Simulation summary

2H-molybdenum(IV) selenide in P63/mmc, Sb_Mo defect, on 1 of 8 sublattice sites / LDA (remark: doubtful: it includes the strain energy of another functional's geometry) / ΔE_sub 4.8 eV
Mo3KS3 in P63/m, W_Mo defect, on 1 of 12 sublattice sites / PBE (remark: doubtful: it includes the strain energy of another functional's geometry) / ΔE_sub 0.4 eV
K2As2SnS6 in P-3, Cd substituting for As, 1 in 6 / PET-OMat-S (machine-learned potential) / ΔE_sub 0.8 eV
Zr2HfS2Se2Te2 in C2, Ta_Zr defect (site 1 of 2), on 1 of 6 sublattice sites / r²SCAN+D3(BJ) / ΔE_sub 2.3 eV
ordered Ga0.5Al0.5P in P-4m2, Ge_Ga defect, on 1 of 8 sublattice sites / PBE+D3(BJ)-ATM (remark: doubtful) / ΔE_sub 1.6 eV
w-boron nitride in P63mc, S_N defect, on 1 of 36 sublattice sites / PBE / ΔE_sub 8.5 eV
zinc silicon nitride (ZnSiN2) in R3m, O_N defect (next to 1 Si), on 1 of 14 sublattice sites / PBE / ΔE_sub -1.9 eV
Pd5Ca in P6/mmm, Cd_Ca defect, on 1 of 6 sublattice sites / PBEsol / ΔE_sub 2.3 eV
Sn2Sr3O7 in Cmcm, Nb_Sn defect, on 1 of 4 sublattice sites / MACE-MPA-0 (machine-learned potential) / ΔE_sub -3.2 eV
ordered Cd0.5Hg0.5S in R3m, Se_S defect (next to 3 Cd and 1 Hg), on 1 of 14 sublattice sites / r²SCAN / ΔE_sub 0.1 eV
PtSnHfSe6 in P3m1, Ti_Sn defect, on 1 of 4 sublattice sites / PBEsol (remark: doubtful: it includes the strain energy of another functional's geometry) / ΔE_sub -2.1 eV
ordered In0.25Ga0.25Al0.5Sb in Amm2, Cd_Ga defect, on 1 of 4 sublattice sites / PBE+D3 (remark: doubtful: it includes the strain energy of another functional's geometry) / ΔE_sub 0.4 eV
Si3C in P3m1, P_C defect, on 1 of 9 sublattice sites / LDA (remark: doubtful: it includes the strain energy of another functional's geometry) / ΔE_sub -0.7 eV
ordered Ge0.5Si0.5O2 in P-421m, Sb_Ge defect, on 1 of 4 sublattice sites / vdW-DF-cx (remark: doubtful: it includes the strain energy of another functional's geometry) / ΔE_sub 3.5 eV
NaPt3B in P6/mmm, Pd substituting for Pt, 1 in 18 / r²SCAN / ΔE_sub 0.2 eV
CdSrF4 in R-3m, Sc_Sr defect, on 1 of 4 sublattice sites / PBE (remark: doubtful: it includes the strain energy of another functional's geometry) / ΔE_sub 0.7 eV